Calculated properties

Crystal; System; Method; Remark; S 2p BE(defective) − BE(pristine), initial state only, 2-atom mean for the higher-valued of 2 kinds of site at 4.9 Å from the defect centre [eV]; Initial-state S 2p core-level binding-energy shift relative to the perfect crystal, averaged over 2 atoms 5.0 Å from the defect center [eV]
zinc-blende ZnS; vacancy-vacancy pair (V_S–V_S), q = -2; r2SCAN; such values missed their lab check, which had only other elements; -0.65; -0.74